Calculated properties

| Formula | Space group | Case | Theory | Result |
|---|---|---|---|---|
| tetragonal Ni7Mg24CuO32 | P4/mmm | - | r2SCAN+U | formation energy -2.59 eV per atom |
| cubic Zr3GeO8 | P-43m | - | DFT-r2SCAN | density 6.06 g/cm³; energy above competing phases -3 meV/atom; cohesive energy 6.91 eV/atom |
| monoclinic MoGdO4F | P2_1/c | - | r2SCAN+U | density 5.51 g/cm³; energy above competing phases -4 meV/atom |
| rhombohedral BeZnS2 | R3m | N_{S} | r2SCAN, against HSE06's band edges | defect's acceptor level, above the valence-band top 0.46 eV; defect's deepest level, from the nearer band edge 0.46 eV |
| trigonal Ru15GeB24 | P3m1 | - | DFT-r2SCAN | shear modulus 156 GPa; Young's modulus 400 GPa |
| orthorhombic AlGaN2 | Pna2_1 | - | DFT-HSE06 | computed least direct gap 4.40 eV; computed band gap with spin-orbit coupling 4.40 eV; density 4.76 g/cm³; energy above competing phases 2 meV/atom |
| chalcopyrite SnMgP2 | - | - | HSE06 with spin-orbit coupling where it matters, averaged at 300 K, over all directions | mean hole mass in HSE06 0.62 mₑ |
| β-Pd3Nb | - | - | DFT-r2SCAN | bulk modulus 216 GPa |